First-principles data

crystal, case, theory, remark, result
(101) surface of α-cristobalite SiO2 with a single-silanol density of 4.9 nm⁻², "Hf atom (in C8H13HfO; bonded to O and 6 C, and to O of the surface) of the adsorbed product of the step O-H* + Hf(MeCp)2Me(OMe) → O-Hf(MeCp)Me(OMe)* + MeCpH, areal coverage of 0.61 per square nanometer", HSE06 ΔSCF on r2SCAN+rVV10 geometries, "its lab check passed, but had no case like this; its calibration, in a metal, may not carry over; the product may have lower forms; less sure for a transition metal in a compound", "Hf 4f7/2 binding energy (referenced to the vacuum level of the adsorbate-free surface, calibrated to one measured line) 21.47 eV"
"hydroxylated monoclinic HfO2(-111) surface (2.3 terminal OH/nm², 2.3 bridging OH/nm²)", "surface Hf atom (bonded to 6 O, and to F of the adsorbate; 1.9 Å below the adsorbate-free surface's top heavy atom) beside intact adsorbed CF4, areal coverage of 0.76 per square nanometer", HSE06 ΔSCF on r2SCAN+rVV10 geometries, "its lab check passed, but had no case like this; its calibration, in a metal, may not carry over; less sure for a transition metal in a compound", "Hf 4f7/2 binding energy (referenced to the vacuum level of the adsorbate-free surface, calibrated to one measured line) 21.54 eV"
β-Si3N4(0001) termination carrying 6.0 NH2 + 6.0 NH per nm², "Hf atom (bonded to 4 I, and to N of the surface) of intact adsorbed HfI4, areal coverage of 0.67 per square nanometer", r2SCAN ΔSCF on r2SCAN+rVV10 geometries, "its lab check passed, but had no case like this; its calibration, in a metal, may not carry over; less sure, as electrons probably drifted into a level that the hole pulls down; less sure for a transition metal in a compound", "Hf 4f7/2 binding energy (referenced to the vacuum level of the adsorbate-free surface, calibrated to one measured line) 21.13 eV"
pristine Mo(110), "Hf atom (bonded to 10 C and 2 Cl, and to 2 Mo of the surface) of intact adsorbed HfCp2Cl2, areal coverage of 0.89 per square nanometer", r2SCAN ΔSCF on r2SCAN+rVV10 geometries, "its lab check passed, but had no case like this; its calibration, in a metal, may not carry over; at best metastable, as a reacted form is lower; less sure for a transition metal in a compound", "binding energy of the Hf 4f7/2 photoemission line (zero at the Fermi level, calibrated using one measured line) 16.36 eV"
hydroxylated monoclinic ZrO2 (-111) facet with 4.5 μ-OH groups per nm², "Hf atom (in C7H12HfNO; bonded to O, N and 5 C, and to 2 O of the surface) of the adsorbed product of the step O-Hf(C5H5)(NMe2)2* + H2O → O-Hf(C5H5)(NMe2)(OH)* + HNMe2 (earlier: HfCp(NMe2)3 binds at O-H and loses NMe2 as HNMe2), areal coverage of 0.75 per square nanometer", r2SCAN ΔSCF on r2SCAN+rVV10 geometries, "its lab check passed, but had no case like this; its calibration, in a metal, may not carry over; the product may have lower forms; less sure for a transition metal in a compound", "Hf 4f7/2 binding energy (referenced to the vacuum level of the adsorbate-free surface, calibrated to one measured line) 20.80 eV"
pristine W(110), "Hf atom (bonded to 4 N) of intact adsorbed Hf(NMe2)4, areal coverage of 0.88 per square nanometer", r2SCAN ΔSCF on r2SCAN+rVV10 geometries, "its lab check passed, but had no case like this; its calibration, in a metal, may not carry over; at best metastable, as a reacted form is lower; less sure for a transition metal in a compound", "binding energy of the Hf 4f7/2 photoemission line (zero at the Fermi level, calibrated using one measured line) 15.03 eV"
"Si(100)-(2×1), with one H on each dimer atom", "Hf atom (in Cl3Hf; bonded to 3 Cl, and to Si of the surface) of the adsorbed product of the step Si-H* + HfCl4 → Si-HfCl3* + HCl, coverage 0.85 per nm²", r2SCAN ΔSCF on r2SCAN+rVV10 geometries, "its lab check passed, but had no case like this; its calibration, in a metal, may not carry over; the product may have lower forms; less sure, as electrons probably drifted into a level that the hole pulls down; less sure for a transition metal in a compound", "Hf 4f7/2 binding energy (referenced to the vacuum level of the adsorbate-free surface, calibrated to one measured line) 21.62 eV"